DFT (r2SCAN) predicts that trigonal Pt2InTe3 (space group #164) (pH: 0) has an OH adsorption potential (r2SCAN) of 0.43 V and a r²SCAN electrosorption valence of adsorbed OH of -0.90.

DFT (r2SCAN) predicts that tetragonal RhCu4 (space group #87) (pH: 0, face: (0 0 1)) has an OH adsorption potential (r2SCAN) of -0.20 V and a r²SCAN electrosorption valence of adsorbed OH of -1.1.